Computed values

- cubic Cu (#225), atomic sulfur adsorbed on the (111) surface, unreconstructed stepped (332) surface, 11.7 Å wide terraces, close-packed B steps with triangular microfacets, S adsorbed in hcp hollows at the terrace center every 7.6 Å parallel to the step, each bound to 3 terrace Cu: r2SCAN+rVV10 on rescaled PBEsol geometries (remark: not checked against measurements) energy relative to its best terrace site 0.03 eV